{"compound": "monoclinic HfO2", "system": "substitutional Nb impurity at the Hf site next to H at an interstitial site, spin-polarized, total moment 1 μB at charge state -1 and 2 μB at charge state -2, not the lowest-energy structure but a metastable one at charge state -1", "method": "HSE", "remark": "the pair isn't bound at some charges; such barriers missed their lab check, and real ones can be far lower", "classical electron capture barrier at charge -1 from the configuration coordinate diagram [eV]": 0.00, "non-radiative electron-capture barrier by Marcus theory, starting from charge state -1 [eV]": 0.00}
{"compound": "beta-Ga2O3", "system": "Ga vacancy defect, gallium site having 4 oxygen neighbours, mean distance 1.84 Å, excess of spin-up over spin-down worth 1 μB at charge 0 and 2 μB at charge -1, charge 0 relaxed to a metastable form", "method": "DD-r2SCAN", "remark": "one charge is never the lowest (negative U); may be a broken-symmetry spin state; the carrier's state changes on the way, so the curve is extrapolated; from an extrapolated curve; such barriers missed their lab check, and real ones can be far lower", "classical electron capture barrier at charge 0 from the configuration coordinate diagram [eV]": 0.61}